DD-RSH-CAM gives Fe on the Zr site (Fe$_{\mathrm{Zr}}$) in t-ZrO$_{2}$ (remark: this charge state isn't settled) a shortest Fe–O separation, defect charge +6 of 1.89 Å, a displacement of Fe from the lattice site in charge state +6 of 0.63 Å, a shortest Fe–O separation, defect charge +4 of 1.82 Å, a displacement of Fe from the lattice site in charge state +4 of 0.75 Å, a shortest Fe–O separation, defect charge +3 of 1.82 Å and a displacement of Fe from the lattice site in charge state +3 of 0.70 Å. r²SCAN predicts that Fe on the Si site (Fe$_{\mathrm{Si}}$) in zircon-type ZrSiO$_{4}$ has a shortest Fe–O separation, defect charge +2 of 1.64 Å, a displacement of Fe from the lattice site in charge state +2 of 0.00 Å, a shortest Fe–O separation, defect charge +1 of 1.69 Å, a displacement of Fe from the lattice site in charge state +1 of 0.00 Å, a shortest Fe–O separation, defect charge 0 of 1.75 Å and a displacement of Fe from the lattice site in charge state 0 of 0.00 Å. r²SCAN predicts that a Fe interstitial (Fe$_{\mathrm{i}}$) in cubic Dy$_{2}$O$_{3}$ has a shortest Fe–O separation, defect charge +5 of 1.88 Å, a shortest Fe–O separation, defect charge +3 of 1.86 Å, a shortest Fe–O separation, defect charge 0 of 2.30 Å and a shortest Fe–O separation, defect charge -1 of 1.86 Å.